{"compound": "oxygen-vacancy–nitrogen complex near the interface of an amorphous Al₂O₃ film on amorphous InGaZnO₄", "system": "2.5 Å into the amorphous InGaZnO4 from interface 2", "method": "r2SCAN", "remark": "one site in one model; the glass itself may hold the carrier; includes a wider rearrangement of the stack; an unsure charge correction; the same calculation in HSE06 missed its lab check", "thermodynamic transition level ε(+3/+2) relative to the valence band maximum of amorphous InGaZnO₄ [eV]": 0.71}